At the r2SCAN+D3(BJ) level, Br2 C6 F4 (space group P21/c) shows a density of 2.670 g/cm³, a mean distance to the nearest neighbour of 1.430 Å, a lattice constant a of 7.680 Å, a lattice constant b of 5.860 Å, a lattice constant c of 8.700 Å and a β of the conventional cell of 102.1 °.

At the rev-vdW-DF2 level, Cl1 I1 Se8 Ta2 (space group P1) shows a density of 6.260 g/cm³, a mean distance to the nearest neighbour of 2.583 Å, a lattice constant a of 6.422 Å, a lattice constant b of 7.165 Å, a lattice constant c of 7.715 Å and a mean distance from the Se site to its first shell of neighbours of 2.643 Å.

According to r2SCAN+D3(BJ), Cl5 P1 (space group P21/c) has a density of 2.067 g/cm³, a mean distance to the nearest neighbour of 2.064 Å, a lattice constant a of 10.18 Å, a lattice constant b of 11.32 Å, a lattice constant c of 11.62 Å and a β of the conventional cell of 90.59 °. When Cl5 P1 (tetragonal, P4/n) is measured, the density is 2.1 g/cm³.

According to r2SCAN+rVV10, Ge1 S2 Se2 W1 (space group P-3m1) has a density of 6.559 g/cm³, a mean distance to the nearest neighbour of 2.475 Å, a lattice constant a of 3.383 Å, a lattice constant c of 12.22 Å and a mean distance from the Ge site to its 6 nearest neighbours of 2.398 Å.

According to GGA-PBEsol, In1 S2 Sb1 (space group P2/m) has a density of 5.151 g/cm³, a mean distance to the nearest neighbour of 2.544 Å, a lattice constant a of 6.660 Å, a lattice constant b of 3.599 Å, a lattice constant c of 8.152 Å and a β of the conventional cell of 97.16 °.

According to r²SCAN, Hf1 N1 Zr2 (space group Cmmm) has a density of 8.763 g/cm³, a mean distance to the nearest neighbour of 2.242 Å, a lattice constant a of 4.717 Å, a lattice constant b of 9.301 Å, a lattice constant c of 3.239 Å and a mean distance from the Zr site to its 2 nearest neighbours of 2.204 Å.

According to r²SCAN, CaMnO2 (space group P4/mmm) (remark: not the ground state) has a density of 4.344 g/cm³, a mean distance to the nearest neighbour of 2.085 Å, a lattice constant a of 3.878 Å, a lattice constant c of 3.229 Å and a mean distance from the Mn site to its 4 nearest neighbours of 1.939 Å.

At the GGA-PBEsol level, AgVS2 (space group R3m) shows a density of 5.949 g/cm³, a mean distance to the nearest neighbour of 2.454 Å, a lattice constant a of 3.115 Å, a lattice constant c of 22.21 Å and a mean distance from the Ag site to its 6 nearest neighbours of 2.851 Å.

At the r²SCAN level, Ge1 O2 (space group I4/m) shows a density of 5.077 g/cm³, a mean distance to the nearest neighbour of 1.878 Å, a lattice constant a of 9.764 Å, a lattice constant c of 2.871 Å and a mean distance from the Ge site to its 6 nearest neighbours of 1.901 Å. Measurements on Ge1 O2 (α, tetragonal, P42/mnm) find a density of 6.239 g/cm³ (293 K).

According to HSE06+D3, C2H6Mg (space group P21/c) has a density of 1.208 g/cm³, a mean distance to the nearest neighbour of 1.216 Å, a lattice constant a of 6.767 Å, a lattice constant b of 7.455 Å, a lattice constant c of 6.527 Å and a β of the conventional cell of 114.8 °.

At the HSE level, Ba4ZnO5 (space group I4) shows a density of 6.010 g/cm³, a mean distance to the nearest neighbour of 2.350 Å, a lattice constant a of 8.118 Å, a lattice constant c of 5.825 Å and a mean distance from the Ba site to its 6 nearest neighbours of 2.766 Å.

At the GGA-PBEsol level, B6 La1 Pt12 (space group R-3m) shows a density of 16.18 g/cm³, a mean distance to the nearest neighbour of 2.243 Å, a lattice constant a of 10.61 Å, a lattice constant c of 8.036 Å and a mean distance from the Pt site to its first shell of neighbours of 2.282 Å.